Simulation summary

Q: What does r2SCAN give for orthorhombic Ga2BP3 (space group Cmc21) (+1.5% uniaxial strain along [010], other dimensions held)?
A: The computed E_g is 1.3 eV.

Task: estimate the HSE06 result for monoclinic Sc2SeS2 (space group Pm).
Answer: computed E_g 2.1 eV

Q: What does PBEsol give for monoclinic InMoO4F (space group C2/m) (+3% uniaxial strain along [001], other dimensions held)?
A: The computed E_g is 3.8 eV.

Q: What does DSH give for KMgZnBO3Br2 (space group R3)?
A: The computed E_g is 7.8 eV.